optB88-vdW gives Al₂InPSb₂ (space group Cm, monoclinic) a DOS near EF (about ±0.4 eV) of 0.062 states/eV per atom.